Compound, Symmetry, Method, States at the Fermi level [per eV per atom]
LaCuAl6, #123, r²SCAN, 0.25
BiInS2, #3, r2SCAN+rVV10, 0.13
Sc2SiSe, #63, r²SCAN, 0.45
Ba2ZnRuO6, #225, r²SCAN, 0.65